Computed values

The (11-20) surface of ScSb (P63/mmc) (8.2 Å film) was studied in HSE (remark: doubtful: this k-mesh is coarse for a metal), where its conduction band minimum below the vacuum level equals 4.22 eV.

Y2Sc2AlN5(100) (C2/m, monoclinic) (14.1 Å film) was studied in WC, where its conduction band minimum below the vacuum level equals 2.26 eV.

Within r2SCAN+D3(BJ), a freestanding sheet of PoBiBr (P3m1, trigonal) (2 layers) (remark: doubtful) is found to have a conduction band minimum below the vacuum level of 3.72 eV.

Within r2SCAN+rVV10, the (11-20) surface of MgCN2 (P63/mmc) (8.1 Å film) is found to have a conduction band minimum below the vacuum level of 1.77 eV.

SnSeTe(100) (C2/m, monoclinic) (5.8 Å film) was studied in rMGGAC, where its conduction band minimum below the vacuum level equals 5.17 eV.

Within HSE, TaAlN2(11-20) (P3m1, trigonal) (6.2 Å film) is found to have a conduction band minimum below the vacuum level of 2.81 eV.

Fr2Te3(110) (Cmc2_1, orthorhombic) (13.9 Å film) was studied in GGA-PBEsol, where its conduction band minimum below the vacuum level equals 3.28 eV.

A freestanding sheet of MnSn2O2Cl2 (C2/m, monoclinic) (2 layers) was studied in HSE (remark: not the ground state), where its conduction band minimum below the vacuum level equals 3.25 eV.

Cs3K2AuAs2(11-20) (R-3m, rhombohedral) (14.9 Å film) was studied in r²SCAN, where its conduction band minimum below the vacuum level equals 1.64 eV.

Within LDA, BaSiTe3(001) (P-1, triclinic) (7.9 Å film) is found to have a conduction band minimum below the vacuum level of 4.04 eV.

Within LDA, MgS(100) (P4_2/mnm, tetragonal) (10.2 Å film) is found to have a conduction band minimum below the vacuum level of 3.24 eV.

Cd4HgS3Se2(010) (R3m, rhombohedral) (4.2 Å film) was studied in GGA-PBEsol, where its conduction band minimum below the vacuum level equals 3.96 eV.